First-principles data

Calculations on an ultrathin sheet of BiSbSe₃ (+1% biaxial strain in its plane) with HSE yield a computed minimum direct band gap of 1.458 eV.
Calculations on TiPt₂SeTe₅ (space group P3m1, No. 156) with MACE-MPA-0 (machine-learned potential) (remark: doubtful: it includes the strain energy of another functional's geometry) yield a formation enthalpy of -0.53 eV atom⁻¹.